First-principles data

We ran DFT (PBEsol) on NaLi5 (space group P-3m1, trigonal) and found that its ρλ along the c-axis is 12.96 10⁻¹⁶ Ω m² and its ΔH_mix from the Im-3m end members Li and Na is 30.48 meV atom⁻¹.
We ran DFT (PBEsol) on hcp Mg (space group P63/mmc) and found that its ρλ along the c-axis is 9.124 10⁻¹⁶ Ω m².
When Ti2VFe3 (space group P-3m1, trigonal) is calculated with DFT (PBEsol), the ρλ along the c-axis is 9.108 10⁻¹⁶ Ω m² and the mixing energy relative to TiFe and VFe in the Pm-3m structure is 11.83 meV atom⁻¹.
When ZrAl (space group P4/mmm, tetragonal) is calculated with r²SCAN+rVV10, the ρλ along the c-axis is 12.87 10⁻¹⁶ Ω m².
When CuIr (space group P4/mmm, tetragonal) is calculated with DFT (PBEsol), the ρλ along the c-axis is 5.387 10⁻¹⁶ Ω m² and the ΔH_mix from the Fm-3m end members Ir and Cu is 283.3 meV atom⁻¹.
When AlAg (space group P4/mmm, tetragonal) is calculated with LAK, the ρλ along the c-axis is 9.383 10⁻¹⁶ Ω m².
We ran DFT (PBEsol) on hexagonal close-packed elemental lithium and found that its ρλ along the c-axis is 9.530 10⁻¹⁶ Ω m².
We ran revPBE on BaSr2Hg3 (space group P-3m1, trigonal) and found that its ρλ along the c-axis is 17.16 10⁻¹⁶ Ω m².
We ran DFT (PBE) on AlB2-type titanium diboride and found that its ρλ along the c-axis is 26.78 10⁻¹⁶ Ω m².
When AlCu (space group P4/mmm, tetragonal) is calculated with DFT (PBE), the ρλ along the c-axis is 5.946 10⁻¹⁶ Ω m².
We ran DFT (PBEsol) on BaHg (space group R-3m, rhombohedral) and found that its ρλ along the c-axis is 14.02 10⁻¹⁶ Ω m².
When TiCo (space group R-3m, rhombohedral) is calculated with DFT (PBE), the ρλ along the c-axis is 11.08 10⁻¹⁶ Ω m².